Task: estimate the WC result for NbNO (I41md) (+1% uniaxial strain along [110]).
Answer: energy relative to the unstrained cell 0.714 meV/atom and uniaxial stress, positive in tension 1.752 GPa